Calculated properties

| Compound | System | Theory | Remark | Result |
|---|---|---|---|---|
| (101) surface of α-cristobalite SiO₂ with 4.9 Q³ silanols/nm² | band of the antisymmetric Mo-N stretch of N bonded to two C and Mo (mixed with the symmetric N-C stretch of CH3 bonded to N; rock of CH3 bonded to N; one mode per cell) at the reacting site after the step O-Mo(NMe2)3* → O-MoH(NMe2)2* + MeN=CH2 (earlier: Mo(NMe2)4 binds at O-H and loses NMe2 as HNMe2), 1.6 nm² per periodic cell | rev-vdW-DF2 | the product may have lower forms | mean length of the bonds involved in the stretch 1.909 Å |
| a-HfO₂ terminated by OH at an areal density of 6.7 nm⁻² | band of the O-H stretch of OH bonded to two Hf (2 modes per cell) at the reacting site after the step O-H* + O-HfCl3* → (O)2HfCl2* + HCl (earlier: HfCl4 binds at O-H and loses Cl as HCl), 1.2 nm² per periodic cell | r2SCAN+rVV10 | one small patch, and a learned potential made the glass; the product may have lower forms | mean length of the bonds involved in the stretch 0.964 Å; interatomic force constant along the bond axis, from the Cartesian Hessian 48.8 eV/Å² |